- Zn2WO4 [C2/c]: HISS calculated lowest direct band-gap energy E_dir 2.165 eV
- CaGeO3 perovskite [Pnma], (100) facet, slab thickness = 8.0 Å: r2SCAN average distance from each atom to its closest neighbor 1.928 angstrom, separation of the film's two opposite outermost atomic planes 7.323 angstrom, minimum atomic pair distance r_min 1.749 angstrom
- CoFe2Ni2Pt3 [Pmmm], neutral nickel vacancy (V_Ni) (next to 4 Co, 4 Fe and 4 Pt), 32-atom cell, μi = μi(pure element): PBEsol formation energy 1.95 eV
- Y5ScAs3Te3 [Cm]: rMS-RPBEl (remark: doubtful: it includes the strain energy of another functional's geometry) formation energy referenced to the R-3m phases of Sc2AsTe and Y2AsTe 6.584 meV atom⁻¹
- Cl4H2O2Rb2Se [Cmc2_1], sulfur substituting for oxygen (S_O) (3-fold site), 1 out of 8: HSE06 calculated largest energy gap near the Fermi level 3.393 eV, calculated HOMO-LUMO gap 3.393 eV
- Co5NiGa6 [Cmmm], (010) surface, 18.1 Å film: SOGGA magnetic moment per atom 0.04 μ_B/atom
- AlIn4P3Sb2 [I-4m2]: HSE06 calculated largest energy gap near the Fermi level 0.896 eV, calculated HOMO-LUMO gap 0.896 eV
- Se10Sn4Ta [P-3m1], neutral tin vacancy (V_Sn) (site 2 of 2), 45-atom cell, μi = μi(pure element): rVV10 (remark: doubtful: the cells may differ in a second way, such as a distortion that only some of them made, so their differences needn't come from the stated change) formation energy 2.01 eV
- IrScY [Pnma], (001) facet, slab thickness = 8.6 Å: vdW-DF3-opt2 workfunction 3.27 eV
- CuKTe [P6_3/mmc], (11-20) facet, slab thickness = 4.4 Å: r2SCAN surface energy σ 0.35 J m⁻²
- As2BaCu4 [R-3m], silicon substituting for arsenic (Si_As), 1 out of 8: r2SCAN ΔE_sub 0.64 eV
- monoclinic O4WZn, scandium substituting for zinc (Sc_Zn), 1 out of 4: N12 (remark: doubtful: it includes the strain energy of another functional's geometry) ΔE_sub -3.64 eV
- Y4CoAg [C2/c]: PBEsol frequency of the lowest Γ-point optical mode (negative values denote imaginary frequencies) 42.93 cm⁻¹
- Zr3S2Se3Te [Cm]: HSE06+D3 calculated bandgap 0.47 eV
- Al8CuTi2W [Amm2]: PBEsol density of states N(E) averaged over approximately EF ± 0.4 eV 0.446 states/eV per atom
- HfO4Sn [Cmmm]: HSE06 Voigt–Reuss–Hill shear modulus 105.4 GPa, modulus of elasticity (Hill average) 272.4 GPa, Hill-averaged Poisson ratio 0.292, vL (polycrystal) 6.652 km s⁻¹, transverse acoustic velocity vT in polycrystalline form 3.605 km s⁻¹, Debye temperature from elastic constants 518.5 K
- BaAuZn2Ge [I4mm], In substituting for Au, 1 in 5: BEEF-vdW ΔE_sub 0.62 eV
- LiCu2TaSe3S [Cm]: HSE06 (remark: doubtful) direction-averaged hole mass mh (harmonic mean) 0.778 mₑ
- Mg2Pd3Sn2 [R3m], silver substituting for palladium (Ag_Pd) (site 2 of 3), 1 out of 12: HSE12s density of states N(E) averaged over approximately EF ± 0.4 eV 0.322 states/eV per atom
- Ca2Pt3ZnSi4 [C222], Sb substituting for Si (site 1 of 3), 1 in 12: r2SCAN+D3(BJ)-ATM density of states N(E) averaged over approximately EF ± 0.4 eV 0.359 states/eV per atom
- Pa [I4/mmm], Sc substituting for Pa, 1 in 32: r2SCAN density of states N(E) averaged over approximately EF ± 0.4 eV 2.031 states/eV per atom
- FIn2NSr6 [Fm-3m], tin substituting for indium (Sn_In), 1 out of 8: rev-vdW-DF2 (remark: doubtful: it includes the strain energy of another functional's geometry) ΔE_sub -0.92 eV
- B3Ti2 [Cmcm]: r2SCAN a-axis length 3.238 angstrom, length of lattice vector b 18.99 angstrom, c-axis length 3.032 angstrom
- Pd7V [I4/mmm], (100) facet, slab thickness = 5.8 Å: r2SCAN+rVV10 workfunction 4.90 eV
- Ir2MoTi3 [Cmmm], (100) facet, slab thickness = 10.9 Å: N12 (remark: doubtful: it includes the strain energy of another functional's geometry) surface energy σ 2.66 J m⁻²
- In4SrY3 [P4/mmm], neutral yttrium on the strontium site (Y_Sr), 32-atom cell, μi = μi(pure element): optB88-vdW (remark: doubtful: it includes the strain energy of another functional's geometry) formation energy -0.06 eV
- Cl4Sr [P-1]: MS2 calculated largest energy gap near the Fermi level 3.360 eV, calculated HOMO-LUMO gap 3.360 eV
- Al3GaAs3Sb [Cm]: HSE06 formation energy -0.48 eV/atom
- Bi2S3Sb2 [R-3m], neutral sulfur on the antimony site (S_Sb), 28-atom cell, μi = μi(pure element): SG4 (remark: doubtful: it includes the strain energy of another functional's geometry) formation energy 0.07 eV
- SrCa5Zn4Ga2 [P3m1]: r2SCAN cell volume per atom 25.2 A^3/atom
- NPdTi2 [P6_3/mmc]: r2SCAN density of states N(E) averaged over approximately EF ± 0.2 eV 0.755 states/eV per atom
- Bi4O10SiSn [Cm]: PBEsol average electron effective mass 0.54 mₑ